Calculated properties

When a Ga atom (bonded to 5 O at 1.89 to 2.03 Å; 2.1 Å from the defect's centre; 2.5 Å into the amorphous InGa3Zn2O8 from the interface) at an O vacancy (charge 0; 2.5 Å into the amorphous InGa3Zn2O8 from the interface) in a stack of amorphous HfO2 on amorphous InGa3Zn2O8 is calculated with HSE06 ΔSCF (remark: atoms' shifts narrowly missed their lab check; one small model of the interface), the Ga 2p chemical shift relative to the same atom in the absence of the defect is 0.26 eV.
We ran r²SCAN on an O atom (bonded to 2 Ga and 1 Zn at 1.83 to 1.98 Å) in amorphous In-Ga-Zn-O (In:Ga:Zn = 1:3:2) (defect-free, melt-quenched sample 2) (remark: such values missed their lab check; a learned potential made the glass) and found that its ¹⁷O C_Q is 3.91 MHz and its quadrupolar asymmetry parameter η_Q is 0.16.